| Formula | Symmetry | Case | Functional | Result |
|---|---|---|---|---|
| (112̄0)-oriented hexagonal Zr-Cu-Ga compound ZrCuGa surface | P6̄m2 | 6.2 Å thick | r²SCAN+D3(BJ)-ATM | theoretical Eg 0.00 eV |
| alpha-lead(IV) oxide | Pbcn | iron-for-lead substitution, 6.25% Fe doping | PBEsol+DMFT | highest long-lived on-site d-electron moment in the paramagnetic (PM) phase 2.966 μ_B; max. d-shell μ_inst 3.213 μ_B |
| Ni2MoGe3 | Pmc21 | - | DFT-PBEsol | volume 13.8 A^3/atom |
| orthorhombic Ni-Pt-Al compound Ni₃Pt₃Al₂ | Fmmm | - | PET-OMat-S (machine-learned potential) | enthalpy of formation -0.61 eV/atom |